PET-OMat-S+D3(BJ) (machine-learned potential) predicts that Mg2Cd2HgTe2Se3 [P1] has a mean atomic volume of 30 Å³/atom.